Calculated properties

DFT-r2SCAN run on Ti4NbN4 (I4/m), neutral V_Nb center, supercell of 36 atoms finished: mean outward shift of the defect site's first shell of neighbours = 0.026 Å, largest shift of a host atom = 0.085 Å